Calculated properties

crystal; space group; functional; remark; highest Γ-point phonon frequency [cm^-1]
LiIrS2; P-3m1; GGA-PBEsol; without LO-TO splitting; 354